With r²SCAN+U, we obtain for VCa$_2$O$_3$ (Immm, No. 71) a G-modulus of 89.3 GPa, a Young modulus of 219 GPa, a Poisson ratio of 0.23, a density ρ of 4.01 g cm⁻³, a hydrostatic bulk modulus of 134 GPa and a universal anisotropy index A^U of 0.21.